First-principles data

Calculations on defect chalcopyrite CdGa2Se4 with the study of doping limits (r2SCAN+rVV10, against HSE06's band edges) yield a depth of the n-type pinning level below the bottom of the conduction band of 0.22 eV, a p-type pinning energy relative to the VBM of 0.61 eV and a doping limit (lesser of n-type and p-type) of 0.22 eV.
Calculations on RbSbB2O6 (space group Pmn21) with G0W0@r2SCAN yield a theoretical difference between the direct and fundamental G0W0 band gaps without excitonic effects of 0.47 eV.